DFT results

crystal	symmetry	case	method	remark	ΔE_f relative to the most stable O site (Al-rich limit set by E_f = 0 for a native defect) [eV]	ΔE_f relative to the most stable O site (W-rich limit set by E_f = 0 for a native defect) [eV]	ΔE_f relative to the most stable O site (midpoint chemical potentials) [eV]
WAl5	P6_322	O_i-V_Al, vacancy on the 2d Al site, in a hole beside the vacant site	GGA-PBEsol	not checked against measurements; probably only metastable against splitting into two defects	3.08	2.59	2.83